{"formula": "Ru(0001), with a quarter layer of O in hcp hollows (2×2)", "case": "surface Ru atom (bonded to 9 Ru, and to 2 C of the adsorbate; 1.1 Å below the adsorbate-free surface's top heavy atom; one of 2 alike) beside the adsorbed product of the step RuCp2 → Ru(C5H5)* + C5H5*, coverage 0.99 per nm²", "xc": "RPBE ΔSCF on r2SCAN+rVV10 geometries", "remark": "its lab check passed, but had no case like this; the product may have lower forms", "binding energy Eb of the ruthenium 3d5/2 level with respect to the Fermi energy after calibration to one experimental line [eV]": 279.82, "XPS chemical shift of Ru 3d5/2 from the substrate component [eV]": -0.18}